| compound | space group | functional | remark | result |
|---|---|---|---|---|
| C8H6Br2CdN4 | #63 | r2SCAN+rVV10 | - | hole DOS mass mdh 3.7 m_e; valence-band effective DOS at 300 K 1.8e+20 cm⁻³; energy spacing of the two uppermost valence bands 0.08 eV |
| MnLaGe3 | #194 | r2SCAN meta-GGA | - | ħω_p 3.68 eV; √⟨v_F²⟩ 5.07 ×10⁵ m/s; ρλ 20.3 ×10⁻¹⁶ Ω m²; lowest Drude plasma frequency 3.10 eV; ħω_p (max) 4.61 eV; best-axis ρλ 13.4 ×10⁻¹⁶ Ω m² |
| AlPdLa | #62 | r2SCAN meta-GGA | - | unscreened Drude plasma frequency ħω_p 2.46 eV; smallest principal value of unscreened ħω_p 2.00 eV; lowest bulk plasmon energy 12.76 eV; plasmonic quality factor −ε1/ε2 at 633 nm 0.10; fraction of incident sunlight absorbed by an opaque specimen 41 %; visible light transmission (VLT) through a 10 nm film 24 % |
| Sc6Pt5 | Immm | r2SCAN meta-GGA | - | Sc 3d contribution to N(EF) in states per eV per Sc atom 0.55; Pt 5d contribution to N(EF) in states per eV per Pt atom 0.23 |
| SrIn3Al | I4mm | r2SCAN meta-GGA | metallic, and in good metals electrons carry most of the heat | K/μ 2.57; longitudinal sound velocity vL 3.52 km s⁻¹; sound velocity vT (shear mode) 1.78 km s⁻¹; average sound velocity 2.00 km s⁻¹; T_Debye 198 K; amorphous limit of the lattice thermal conductivity 0.44 W/(m·K) |
| PuSm2Ca3N6 | #12 | r2SCAN shifted to the HSE06 gap | - | refractive index nb at 589 nm 2.88; refractive index at 589 nm for light polarized nearly perpendicular to the ab plane 2.80; index of refraction at 3° to the a-axis for a wavelength of 589 nm 3.14 |
| Pt6SrB2 | #191 | r2SCAN meta-GGA | - | Sr 4d contribution to N(EF) in states per eV per Sr atom 0.068; Pt 5d contribution to N(EF) in states per eV per Pt atom 0.29; B 2p contribution to N(EF) in states per eV per B atom 0.13 |
| Li2BrCl | P3m1 | r2SCAN meta-GGA | - | magnitude of the Cl quadrupole coupling constant 2.00 MHz; position of the highest-frequency peak in the chlorine NQR spectrum 1.00 MHz |
| SnCuRhMg | #216 | r2SCAN meta-GGA | - | volume per atom 15.7 Å³ per atom |
| PtNiBa2N | #123 | r2SCAN meta-GGA | - | volume per atom 22.7 Å³ per atom |
| K3ErV2O8 | P-3m1 | r2SCAN meta-GGA | - | effective hole mass parallel to the ab plane 3.2 m_e; hole effective mass along the c axis 3.5 m_e |
| GdPrCl3 | #12 | r2SCAN+rVV10 | - | Gd–Cl nearest-neighbor distance 2.78 Å; Pr–Cl nearest-neighbor distance 2.82 Å |
| Ag2PtMg8 | #12 | r2SCAN meta-GGA | - | CIELAB lightness 90; a* -3; b* value 3; C* 4 |
| YZn17Al | R3m | r2SCAN meta-GGA | - | ρλ product along the least favorable axis 19.4 ×10⁻¹⁶ Ω m² |
| InAuSr4 | #15 | r2SCAN meta-GGA | - | average Bader charge of Sr 1.16 e; average Bader charge of Au -2.00 e; average Bader charge of In -2.62 e |
| Pu2CeRb2S6 | #12 | r2SCAN+rVV10 | - | spin polarisation of the current 100 % |